Computed values

compound	method	remark	result
single Ni adatom on a freestanding 1T-SnSe2 monolayer	r2SCAN+rVV10	not checked against measurements	formation energy when neutral (from fcc Ni) 0.34 eV
adatom of O on free-standing monolayer ZrNCl (β)	DFT-HSE06	the same atoms are lower as another defect; not checked against measurements	formation energy when neutral (from O2 gas) 1.53 eV
N_Se + V_Se (same atomic plane) in a free-standing 2H-MoSe2 ML	rev-vdW-DF2	not checked against measurements	formation energy when neutral (from N2 gas and solid Se) 3.91 eV
substrate-free 1L 2H-MoS2 with one Fe adatom	rev-vdW-DF2	not checked against measurements	formation energy when neutral (from bcc Fe) 2.74 eV
S on Pd's site in free-standing monolayer PdS2 (pentagonal)	rev-vdW-DF2	not checked against measurements	formation energy when neutral (from α-S and fcc Pd) 1.71 eV; formation energy when neutral (S-rich) 1.13 eV; formation energy when neutral (Pd-rich) 2.00 eV
substrate-free 1L 1T-HfS2 containing an intralayer S interstitial	DFT-HSE06	the same atoms are lower as another defect; depends on the cell's size; not checked against measurements	formation energy when neutral (from α-S) 3.71 eV; formation energy when neutral (Hf-rich) 6.37 eV; formation energy when neutral (S-rich) 3.71 eV
P on S's site beside a vacancy of S in the same plane in free-standing monolayer 2H-WS2	r2SCAN+rVV10	a lower bound, as the guest's own compounds aren't counted; not checked against measurements	formation energy when neutral (W-rich, with P from black P) 2.57 eV; formation energy when neutral (S-rich, with P from black P) 5.12 eV
Te-site N in free-standing 2H-MoTe2 single layer	r2SCAN+rVV10	a lower bound, as the guest's own compounds aren't counted; not checked against measurements	formation energy when neutral (Mo-rich, with N from N2 gas) 0.48 eV; formation energy when neutral (Te-rich, with N from N2 gas) 0.81 eV
Sn-site P in free-standing 1T-SnS2 single layer	DFT-HSE06	not checked against measurements	formation energy when neutral (from black P and α-Sn) 2.27 eV
F_Se + V_Se (same atomic plane) in a free-standing 2H-WSe2 ML	rev-vdW-DF2	the same atoms are lower as another defect; a lower bound, as the guest's own compounds aren't counted; not checked against measurements	formation energy when neutral (W-rich, with F from F2 gas) 0.62 eV; formation energy when neutral (Se-rich, with F from F2 gas) 2.10 eV
Ag on In's site in free-standing monolayer InSe	DFT-HSE06	not checked against measurements	formation energy when neutral (from fcc Ag and solid In) 1.69 eV
Na on B's site in free-standing monolayer h-BN	rev-vdW-DF2	a lower bound, as the guest's own compounds aren't counted; not checked against measurements	formation energy when neutral (B-rich, with Na from bcc Na) 6.95 eV; formation energy when neutral (N-rich, with Na from bcc Na) 4.40 eV
Cl-adatom defect on free-standing monolayer GeS in the puckered phase	rev-vdW-DF2	not checked against measurements	formation energy when neutral (from Cl2 gas) -0.73 eV
interstitial atom of N sitting inside the free-standing MoSi2N4 monolayer	r2SCAN+rVV10	the same atoms are lower as another defect; not checked against measurements	formation energy when neutral (from N2 gas) 5.87 eV
Se-site P in free-standing 1T-HfSe2 single layer	r2SCAN+rVV10	depends on the cell's size; not checked against measurements	formation energy when neutral (from black P and solid Se) 2.18 eV
substrate-free 1L 2H-WTe2 with one Te adatom	DFT-HSE06	not checked against measurements	formation energy when neutral (from solid Te) 1.14 eV; formation energy when neutral (W-rich) 1.34 eV; formation energy when neutral (Te-rich) 1.14 eV
rhenium substituting for tungsten in a free-standing 2H Janus WSSe single layer	DFT-HSE06	a hybrid suits the metal reservoir poorly; not checked against measurements	formation energy when neutral (from hcp Re and bcc W) 1.65 eV
a vacancy of Zr in free-standing monolayer 1T-ZrS2	DFT-HSE06	depends on the cell's size; not checked against measurements	formation energy when neutral (from hcp Zr) 7.55 eV; formation energy when neutral (Zr-rich) 7.55 eV; formation energy when neutral (S-rich) 2.25 eV
Se-site B in free-standing 1T-PtSe2 single layer	r2SCAN+rVV10	depends on the cell's size; not checked against measurements	formation energy when neutral (from α-B and solid Se) 2.33 eV
Cu on Pd's site in free-standing monolayer PdSe2 (pentagonal)	rev-vdW-DF2	not checked against measurements	formation energy when neutral (from fcc Cu and fcc Pd) 0.94 eV
Sn vacancy (V_Sn) in an unsupported SnO monolayer	DFT-HSE06	not checked against measurements	formation energy when neutral (from α-Sn) 2.44 eV; formation energy when neutral (Sn-rich) 2.44 eV; formation energy when neutral (O-rich) 0.08 eV
O2 on P's site in free-standing monolayer phosphorene	rev-vdW-DF2	not checked against measurements	formation energy when neutral (from O2 gas and black P) -3.60 eV; formation energy when neutral (with P from the monolayer itself and the rest from the elements) -3.50 eV
Sn substituting for Ga in free-standing monolayer GaTe	r2SCAN+rVV10	a lower bound, as the guest's own compounds aren't counted; not checked against measurements	formation energy when neutral (Ga-rich, with Sn from α-Sn) 1.41 eV; formation energy when neutral (Te-rich, with Sn from α-Sn) 0.69 eV
Se on S's site in free-standing monolayer GaS	r2SCAN+rVV10	a lower bound, as the guest's own compounds aren't counted; not checked against measurements	formation energy when neutral (Ga-rich, with Se from solid Se) -1.23 eV; formation energy when neutral (S-rich, with Se from solid Se) 0.24 eV
In_Sn point defect in unsupported puckered 2D SnS	r2SCAN+rVV10	not checked against measurements	formation energy when neutral (from solid In and α-Sn) 0.39 eV